Simulation summary

ZnCo2S4 (space group Pmn2_1, orthorhombic)
functional: r2SCAN+rVV10
net magnetization: 0.00 μ_B/atom

Si3H(NH2)NCl7 (space group P1, triclinic)
functional: r2SCAN+D4
phonon frequency with the largest IR intensity: 882 cm^-1
IR intensity of the strongest mode: 980 km/mol per formula unit
volume-normalized sum of all IR mode intensities: 16.07 km/mol per Å³
fraction of the total IR intensity in the strongest line: 18 %
frequency of the highest optical mode at q = 0 neglecting LO–TO splitting: 3648 cm^-1